Computed values

[HSE06] monoclinic HfO2 in P21/c, W on Hf's site next to a vacancy of Hf, net spin 1 μB at charge +1 and 0 μB at charge 0, in a metastable form at charge 0 (remark: one charge is never the lowest (negative U); from an extrapolated curve; such barriers missed their lab check, and real ones can be far lower): classical capture barrier from the configuration-coordinate curves (electron capture at charge +1) = 0.95 eV